Simulation summary

The Sc-Mg pair (Sc(Al)–Mg(Al)) in aluminium nitride (AlN) (charge 0, spin 1/2, about Cs symmetry, nucleus: Sc with 4 N at 2.04 to 2.05 Å, part of the defect, 4.98 Å from the atom with the most spin) was studied in HSE06 (remark: transition-metal guests' couplings missed their lab check), where its isotropic ⁴⁵Sc hyperfine coupling constant A_iso equals 11.8 MHz and its anisotropic hyperfine constant b of ⁴⁵Sc (A∥ = a + 2b) equals 2.40 MHz. F on O's site next to Sc on Hf's site in HfZrO4 (Pc) (polar orthorhombic phase, Hf and Zr in alternate (001) planes, charge -1, spin 1/2, on the O site with 2 Hf and 1 Zr at a mean 2.11 Å, about C1 symmetry, nucleus: Sc with 6 O at 2.11 to 2.34 Å and 1 F at 2.13 Å, part of the defect, 3.97 Å from the atom with the most spin) was studied in DD-PBE0 on HSE06 geometries (remark: transition-metal guests' couplings missed their lab check), where its isotropic ⁴⁵Sc hyperfine coupling constant A_iso equals 0.61 MHz and its anisotropic hyperfine constant b of ⁴⁵Sc (A∥ = a + 2b) equals 0.27 MHz. The Sc-Sc pair (Sc(Hf)–Sc(Hf)) in baddeleyite-type hafnium dioxide (charge -1, spin 1/2, about C1 symmetry, nucleus: Sc with 7 O at 2.06 to 2.33 Å, part of the defect, 2.17 Å from the atom with the most spin) was studied in HSE06 (remark: transition-metal guests' couplings missed their lab check; this charge is never the stable one), where its isotropic ⁴⁵Sc hyperfine coupling constant A_iso equals -13.2 MHz and its anisotropic hyperfine constant b of ⁴⁵Sc (A∥ = a + 2b) equals -0.24 MHz.